Calculated properties

WV5Ta4C5 (P3m1, #156) by vdW-DF3-opt2 => formation energy -0.50 eV per atom
HgAg2GeS4 (I-4, #82) by r²SCAN => formation energy -0.30 eV per atom
Zn9Sc2Ca (C2/m, #12) by BLYP (remark: doubtful: it includes the strain energy of another functional's geometry) => formation energy -0.33 eV per atom
Mn2TaHf (P4/mmm, #123) by GGA-PBEsol => formation energy -0.22 eV per atom